* Ag$_{16}$Bi$_3$Ca$_4$Sb (P$\bar{4}$3m): DFT-HSE06 (remark: doubtful) electronic DOS in a window of about ±0.4 eV centered on the Fermi energy 0.314 states/eV per atom
* Ge$_2$O$_8$SnTi (Immm): DD-r2SCANH calculated E$_g$ 4.24 eV
* Al$_5$NiRh$_6$(010) slab (Cmmm), slab thickness = 12.6 Å: DFT-PBEsol average distance from each atom to its closest neighbor 2.520 Å, slab thickness between the outermost nuclei 10.69 Å, minimum nearest-neighbour distance 2.484 Å
* BiK$_2$Rb (Fm$\bar{3}$m), neutral Rb-on-K antisite, supercell of 32 atoms: GW (G0W0 from r2SCAN) calculated max. energy gap near E$_F$ 0.924 eV, calculated highest occupied to lowest unoccupied eigenvalue gap 0.924 eV
* Rh4CoAl5 (P4/mmm), Au substituting for Co, 1 in 4: DFT-r2SCAN electronic DOS in a window of about ±0.4 eV centered on the Fermi energy 0.243 states/eV per atom, spin polarization near the Fermi level 19.32 %, cell spin magnetic moment 3.918 μ_B, maximum spin magnetic moment on a single atom 1.306 μ_B
* Th3As4 (I-43d), Sn substituting for As, 1 in 16: DFT-r2SCAN (remark: doubtful) refractive index at a wavelength of 589 nm 4.114
* Al$_7$Co$_5$Cu$_2$ (P4/mmm): DFT-PBEsol formation enthalpy -0.51 eV per atom
* In$_3$N$_6$Sc$_2$Y (P4/mmm), neutral missing Y atom, supercell of 48 atoms: TASK calculated max. energy gap near E$_F$ 0.895 eV, calculated highest occupied to lowest unoccupied eigenvalue gap 0.000 eV
* CuGe$_2$Pt$_3$Sc$_3$(10$\bar{1}$0) slab (P$\bar{6}$2m), slab thickness = 5.7 Å: DFT-PBEsol electron work function 3.89 eV
* CsFe2Se3 (Cmcm): SevenNet-l3i5 (machine-learned potential) (remark: doubtful: it relaxed to a cell whose proportions differ from the given one's by over 8%) V/N 29.8 Å³ per atom
* As$_4$In$_7$PSb$_2$ (R3m), neutral In-on-As antisite (site 4 of 4), supercell of 42 atoms: DFT-r2SCAN average nearest-neighbor outward relaxation at the defect site 0.099 Å, largest displacement magnitude among host-lattice atoms 0.139 Å
* NbPt4Pd2 (C2/m), (110) surface, 10.7 Å film: HSE12 electron work function 5.07 eV
* Sn2Si2CGe3 (Cmm2): DFT-r2SCAN formation enthalpy 0.25 eV per atom
* Co$_2$Ge$_2$Sm(101) slab (I4/mmm), slab thickness = 3.7 Å: PBEsol+SOC electronic DOS in a window of about ±0.2 eV centered on the Fermi energy 2.774 states/eV per atom, maximum spin magnetic moment on a single atom 5.424 μ_B, maximum absolute local orbital moment 2.032 μ_B
* rock salt SSc: SG4 electronic DOS in a window of about ±0.4 eV centered on the Fermi energy 0.518 states/eV per atom
* Nb$_2$Te$_3$(100) slab (C2/m), slab thickness = 6.2 Å: DFT-PBEsol electron work function 4.57 eV
* C$_4$KO$_4$Rb$_3$ (Amm2): SevenNet-0 (machine-learned potential) elastic-constant Debye temperature T$_D$ 250.8 K
* FeNbS$_5$ (P2$_1$/m), 2D sheet, 1 monolayer: rVV10 average distance from each atom to its closest neighbor 2.262 Å, thickness excluding van der Waals radii 7.419 Å, cell length a 3.371 Å, unit-cell edge length b 9.617 Å
* Au$_4$Ba$_2$Ga$_3$Sn (C222): DFT-r2SCAN cell length a 6.700 Å, unit-cell edge length b 6.721 Å, c-axis lattice parameter 10.53 Å
* GePdRuSi (Pmn2$_1$), Pb at the Si position, 1 in every 8 substituted: DFT-HSE06 (remark: doubtful: it includes the strain energy of another functional's geometry) substitution energy E$_{sub}$ 2.47 eV
* NiO$_8$Pt$_3$, 2D sheet: DFT (LDA) electron affinity (EA) 6.65 eV
* C$_4$Hf$_2$NbTi (P2/m), neutral Hf-on-Nb antisite, supercell size: 32 atoms, reference: pure elements: DFT-HSE06 (remark: doubtful: it includes the strain energy of another functional's geometry) E$_f$ -0.50 eV
* Mo3WSeS7 (Cm): MACE-MPA-0+D3(BJ) (machine-learned potential) formation enthalpy -0.94 eV per atom
* AuLi$_4$ (I4/m): DFT-r2SCAN V/N 16.0 Å³ per atom
* BaPb3O4 (Pm): rSCAN (remark: doubtful: it includes the strain energy of another functional's geometry) formation enthalpy -1.65 eV per atom
* FeIr7 (I4/mmm), Pt substituting for Fe, 1 in 4: PBEsol+DMFT maximum long-time d-shell magnetic moment in the paramagnetic phase 1.443 μ_B, highest instantaneous on-site magnetic moment of the d electrons 2.274 μ_B
* CuCdAlS3 (Cm): GAM calculated max. energy gap near E$_F$ 1.146 eV, calculated highest occupied to lowest unoccupied eigenvalue gap 1.146 eV
* Sr4Ag (R-3m), Au substituting for Ag, 1 in 7: DFT-r2SCAN electronic DOS in a window of about ±0.4 eV centered on the Fermi energy 1.010 states/eV per atom
* Y2ScAs2 (P4/mbm), neutral Y vacancy, 30-atom cell: DFT-PBEsol electronic DOS in a window of about ±0.4 eV centered on the Fermi energy 0.663 states/eV per atom
* AgCaPdSi$_2$(100) slab (I$\bar{4}$m2), slab thickness = 8.4 Å: HSEsol (remark: doubtful) electronic DOS in a window of about ±0.2 eV centered on the Fermi energy 0.371 states/eV per atom
* AgCa$_2$Pd$_3$Sb$_4$ (C222): DFT-PBEsol electronic DOS in a window of about ±0.4 eV centered on the Fermi energy 0.388 states/eV per atom
* Ge$_8$SSe$_6$Te (P1), neutral missing Ge atom (site 4 of 8), supercell of 32 atoms: optB88-vdW calculated highest occupied to lowest unoccupied eigenvalue gap 0.000 eV